DFT results

* titanium nitride [Fm-3m, cubic], O adatom on the (100) surface, unreconstructed vicinal (501) surface, step along [010], 10.5 Å terraces, one O per 8.4 Å of step, O at mid-terrace bonded to 1 terrace N and 2 terrace Ti: GGA-PBEsol (remark: not checked against measurements; on a coarse k-mesh; may be a saddle) energy above its best site in the terrace's middle 1.81 eV
* ruthenium [P63/mmc, hexagonal], Si adatom on the (0001) surface, Si at a mid-terrace fcc site, coordinated to 3 terrace Ru atoms, one Si every 8.1 Å along the step direction, B-type step (close-packed, triangular microfacet), unreconstructed stepped (01-19) surface with alternating A/B steps and terraces averaging 10.5 Å wide: GGA-PBEsol (remark: not checked against measurements; on a coarse k-mesh; may be a saddle) energy above its best site in the terrace's middle 0.32 eV